DFT results

Formula & System & Method & Remark & Result \\
\hline
amorphous HfO2 with 6.7 OH/nm² & HfCl4 adsorbed on a full inhibitor layer of FC6H4NH2 (bound by FC6H4NH2 + OH* → C6H5NF* + H2O; 3.3 per nm²), surface cell area 1.19 nm², p = 10 Pa & transition-state theory on r2SCAN+rVV10 & not checked against measurements; it binds more strongly between the inhibitors; one patch of a glass that a learned potential made; rates may be too high at low temperature; with estimated vibrations & lg θ_eq for molecular adsorption at 250 °C, with no reactions considered -6.9 \\
bare W(110) & reaction [C6H6N]* + WOCl4 → Cl* + [C6H6N]WOCl3* at a full inhibitor layer of aniline (bound by aniline → C6H6N* + ½ H2; 2.7 per nm²), 1.48 nm² cell & rev-vdW-DF2//r2SCAN+rVV10 & not checked against measurements & ΔE_rxn (separated reactants → adsorbed products) -1.25 eV \\
amorphous SiO2 with 4.1 OH/nm² & reaction O-[C3H9Si]* + GaMe3 → O-GaMe2* + [C3H9Si]Me (GaMe3 = trimethylgallium) at a full inhibitor layer of (dimethylamino)trimethylsilane (bound by SiMe3(NMe2) + H* → SiC3H9* + C2H7N; 2.8 per nm²), supercell area of 1.45 nm² & ωB97M-V//r2SCAN+rVV10 & not checked against measurements; one patch of a glass that a learned potential made; the slab has a lower form & E_TS relative to the separated reactants 1.54 eV; transition-state energy relative to the adsorbed state 2.16 eV; ΔE_rxn (separated reactants → adsorbed products) -0.16 eV; reaction energy from the separated reactants to the separated products 0.30 eV \\
bare TiN(100) & Mo(CO)6 adsorbed on a full inhibitor layer of trichloro(propyl)silane (bound by Si(nPr)Cl3 → SiC3H7Cl2* + Cl*; 1.7 per nm²), less one molecule per cell,, 1.78 nm² cell & transition-state theory on r2SCAN+rVV10 & not checked against measurements; its electronic state is in doubt; with estimated vibrations & Arrhenius activation energy of molecular desorption at 250 °C 1.31 eV; log10 of the prefactor of molecular desorption in s⁻¹ at 250 °C 18.9; log10 of the rate constant for non-dissociative desorption in s⁻¹ at 150 °C 3.3; log10 of the rate constant for non-dissociative desorption in s⁻¹ at 250 °C 6.3; log10 of the rate constant for non-dissociative desorption in s⁻¹ at 350 °C 8.3 \\
Cu(111) (clean surface) & reaction HfCp(NMe2)3 → Hf(C5H5)(NMe2)2* + NMe2* (HfCp(NMe2)3 = (cyclopentadienyl)tris(dimethylamido)hafnium) at a full inhibitor layer of octylphosphonic acid (bound by OctPO3H2 → PC8H18O3* + ½ H2; 5.4 per nm²), less one molecule per cell,, surface cell area 1.48 nm², p = 10 Pa & transition-state theory on optB88-vdW//r2SCAN+rVV10 & not checked against measurements; a surface atom is drawn up, over an unknown barrier; from a constrained structure, not a true saddle; the final products' energy is unknown; the inhibitors move aside, over an unknown barrier; the reference layer relaxed to a lower form; with estimated vibrations & base-10 logarithm of the per-site net rate in s⁻¹ at 150 °C, assuming no competing reactions -50.3; base-10 logarithm of the per-site net rate in s⁻¹ at 250 °C, assuming no competing reactions -41.7; base-10 logarithm of the per-site net rate in s⁻¹ at 350 °C, assuming no competing reactions -35.9 \\
Ru(0001) (clean surface) & bis(cyclopentadienyl)nickel adsorbed on a full inhibitor layer of (dimethylamino)trimethylsilane (bound by SiMe3(NMe2) → SiC5H14N* + ½ H2; 1.9 per nm²), less one molecule per cell,, supercell area of 1.57 nm² & transition-state theory on rev-vdW-DF2//r2SCAN+rVV10 & not checked against measurements; with estimated vibrations & Arrhenius activation energy of molecular desorption at 250 °C 3.70 eV; log10 of the rate constant for non-dissociative desorption in s⁻¹ at 150 °C -24.6; log10 of the rate constant for non-dissociative desorption in s⁻¹ at 250 °C -16.1; log10 of the rate constant for non-dissociative desorption in s⁻¹ at 350 °C -10.4 \\